Calculated properties

## Ca2Rh5GeSi2 (P4/mbm)
r2SCAN results
real part of the relative permittivity at 633 nm: -0.22
ε″(633 nm): 20

## Y2NiCuC (P4/mmm)
r2SCAN results
real part of the relative permittivity at 633 nm: 1.6
ε″(633 nm): 13

## La4Co3Al16 (P4/mmm)
r2SCAN results
real part of the relative permittivity at 633 nm: 7.5
ε″(633 nm): 26

## WMnP2 (P63/mmc)
r2SCAN results
real part of the relative permittivity at 633 nm: 10
ε″(633 nm): 19

## LiSmSn2 (Cmcm)
r2SCAN results
real part of the relative permittivity at 633 nm: 1.2
ε″(633 nm): 20

## NiAsTe (P21/c)
r2SCAN results
real part of the relative permittivity at 633 nm: 4.7
ε″(633 nm): 26

## NdNiGe2 (Cmcm)
r2SCAN results
real part of the relative permittivity at 633 nm: 2.3
ε″(633 nm): 17

## Sr2Pt4Zn3Sb (P-4m2)
r2SCAN results
real part of the relative permittivity at 633 nm: -7.7
ε″(633 nm): 17

## NiCuZnAl (F-43m)
r2SCAN results
real part of the relative permittivity at 633 nm: -3.9
ε″(633 nm): 6.0

## Ca4PtAgAu2 (R-3m)
r2SCAN results
real part of the relative permittivity at 633 nm: -4.5
ε″(633 nm): 15

## CaScAgIn (F-43m)
r2SCAN results
real part of the relative permittivity at 633 nm: -0.90
ε″(633 nm): 12

## Ti3NbIn2 (P4/mmm)
r2SCAN results
real part of the relative permittivity at 633 nm: 2.5
ε″(633 nm): 22